Computed values

Crystal & Space group & Case & Functional & Remark & Result & observed \\
\hline
MgSn2O5 & Cmcm & - & hybrid DFT (HSE06) & - & computed bandgap 3.7 eV & - \\
TbTiSi & P4/nmm & double counting: fixed, bands: pbesol, kelvin: 600 & PBEsol+DMFT at 600 K with a fixed double counting, paramagnetic & 4f levels left out; 4f moments left out & computed paramagnetic-phase band gap from dynamical mean-field theory 0.0 eV; effective mass enhancement from dynamical mean-field theory 1.22; γ per formula unit (DMFT) 11.6 mJ/(mol K²); maximum persistent local moment μ_loc (one Cartesian component, paramagnetic DMFT) 0.35 μ_B; max. local √⟨m_z²⟩ (DMFT) 1.66 μ_B & - \\
Cr2Ir & Fd-3m & - & DFT (r2SCAN) & - & net magnetization 0.0 μB per atom & - \\
Ti3ZnO & Cmcm & (011) slab & DFT (r2SCAN) & - & E_vac − EF 3.8 eV & - \\
GeAs2Te4 & R-3m & - & r2SCAN+rVV10 & - & mass density 6.22 g/cm3; cohesive energy 2.88 eV atom⁻¹ & density = 6.26 g/cm³ (trigonal, X-ray density) \\
CdBe2Se3 & Fdd2 & - & r2SCAN+rVV10 & - & enthalpy of formation -0.8 eV atom⁻¹ & - \\
PrCo2In & Pmma & - & DFT (PBEsol) & - & shear modulus G 34 GPa; E 90 GPa & - \\
LiMnVO4 & Cmcm & - & r2SCAN+U & - & K0 100 GPa & - \\
CaGeTe2 & Pm & - & r2SCAN+rVV10 & - & K0 35 GPa & - \\
OsPS & P21/c & - & the RPA on a reaction (on r2SCAN's orbitals) & - & energy required to release solid sulfur (RPA) 0.71 eV per S atom & - \\
rock-salt ThN & - & - & DFT (r2SCAN) & - & critical tensile strain εc at peak stress 16 %; σ_ideal for tension along a cube edge 19.9 GPa & - \\
Ta4MoFe & P4/mmm & (110) surface & DFT (r2SCAN) & - & E_vac − EF 4.6 eV & - \\